Simulation summary

PET-OMat-S (machine-learned potential) run on YCuF6 (R-3, rhombohedral), Ag incorporated on the Cu sublattice, 1/4 substitution finished: substitution energy E_sub = 1.8 eV
HISS run on Hf2Ti3C4 (C2/m, monoclinic), Si incorporated on the C sublattice (next to 1 Hf and 5 Ti), 1/12 substitution finished: average DOS within approximately ±0.4 eV of the Fermi level = 0.211 states/eV per atom